Formula  Symmetry  System  Functional  Volume [Å³/atom]
Gd₃AlGe  Pm-3m  -  PET-OMat-S (machine-learned potential)  31.8
ScPb₂TaO₆  Imm2  ordering with Pmm2 symmetry, 100% of pairs unlike  DFT-PBEsol  13.6